First-principles data

formula; space group; case; measured; functional; result
W₂MoS₅Se; Cm, no. 8; -; -; GLLB-SC; calculated VBM–CBM gap 1.51 eV
ZrSnSSe₃; Cm, no. 8; sheet, 1-layer-thick film; -; DFT-LDA; calculated minimum direct band gap 0.905 eV
Hg2ZnTeS2; Imm2; (100) surface, 8.6 Å film; -; r2SCAN+D3(BJ)-ATM; E_vac − E_VBM 5.74 eV
TiO2(B); C2/m; (001) surface, 12.5 Å film; TiO2 (rutile, P42/mnm): mean surface energy = 2.2 J/m² (calorimetry); DFT (PBEsol); specific surface energy 0.56 J/m2